DFT results

4H-carborundum (space group P6₃mc) (-1.5% biaxial strain in the (0001) plane) was studied in GW (G0W0@PBE), where its theoretical band gap equals 3.0 eV. Experimentally, unstrained SiC (4H, P63mc) has a band gap of 3.3 eV.

Within PBE+D3(BJ), orthorhombic NbWMo₂Se₈ (space group Pmm2) (+0.8% biaxial strain in the (010) plane) is found to have a volume of 20 Å³ per atom.